formula  symmetry  theory  remark  conduction-band effective mass [m_0]
Pb2MgZn3S6  Pm  vdW-DF-C09  doubtful  0.60